Crystal, Space group, Method, Remark, Bulk elastic modulus [GPa], experimental value
BiTe₂Y₃, "C2/m, #12", PBEsol, doubtful: it relaxed to a cell whose proportions differ from the given one's by over 8%, 65, -
Ir₃RhY₂, "R-3m, #166", MACE-MPA-0 (machine-learned potential), -, 183, -
AlC₂Nb₄Si, "P-6m2, #187", PBEsol, -, 198, -
Ti6CN3, P21/m, PET-OMat-S (machine-learned potential), -, 200, -
HgMg₃Se₄, "P-43m, #215", HSE06, -, 50, -
CsORb, "R3m, #160", LDA, doubtful: it relaxed to a cell whose proportions differ from the given one's by over 8%, 16, -
Sc3HfZr2Ru3Ir3, Imm2, r2SCAN, -, 190, -
Sn2PbCdTe4, Cmmm, PBEsol, -, 49, -
PdRuSn₂Ta₂, "I-42d, #122", MACE-MPA-0 (machine-learned potential), -, 178, -
GeRu₂Si, "P2₁, #4", PET-MAD-S 1.6 (machine-learned potential), -, 156, -
Cd₂La₄O₄P₃SbZn₂, "Fmm2, #42", MACE-MPA-0 (machine-learned potential), -, 70, -
Ca2LaAu2, P4/mbm, PBEsol, -, 51, -
Ga₂Y₉Zn, "Cmmm, #65", r2SCAN, -, 48, -
AlAu₂GaS₄, "I222, #23", PET-OMat-S+D3(BJ) (machine-learned potential), -, 31, -
CuLa₂Si, "R3m, #160", PET-OMAD-S (machine-learned potential), doubtful: it relaxed to a cell whose proportions differ from the given one's by over 8%, 61, -
As₆Co₆Mn₂Ti, "R-3, #148", SevenNet-l3i5 (machine-learned potential), -, 79, -
FeCu2Al4, I4/mmm, PBEsol, -, 130, -
aluminum antimonide (AlSb), "P6₃/mmc, #194", PBEsol, -, 67, "AlSb (F-43m): bulk modulus 59.3 GPa (single crystal, 300 K)"
Ga₆La₂Y, "R-3m, #166", PBEsol, -, 77, -
CaRuNiSi2, I-4m2, PBEsol, -, 128, -
Co₅CrMo₂, "Cmmm, #65", PET-OMat-S (machine-learned potential), -, 226, -
Pd₁₂VW₂, "I4/m, #87", PET-OMat-S (machine-learned potential), -, 190, -
In₂Ir, "Fm-3m, #225", LDA, -, 132, -
AuBa₂P, "Fm-3m, #225", PET-MAD-S 1.6+D3(BJ) (machine-learned potential), -, 44, -
HgMgTe₂, "Pmn2₁, #31", PBEsol, -, 39, -
Br₂O₄PbSn₂Te, "Amm2, #38", PBEsol, -, 51, -
AgCa₂Ga₅, "Cmcm, #63", PBEsol, -, 59, -
Pb₃STe₃Zn, "Amm2, #38", PBEsol, -, 36, -
HfMoN, P4/nmm, MACE-MPA-0 (machine-learned potential), -, 300, -
InGa3Al2Te6, Cm, SevenNet-l3i5+D3(BJ) (machine-learned potential), -, 25, -
strontium pyrovanadate (Sr₂V₂O₇), "C2/m, #12", PBEsol, -, 64, -
CoFe₆, "I4/mmm, #139", EAM (force field), -, 174, -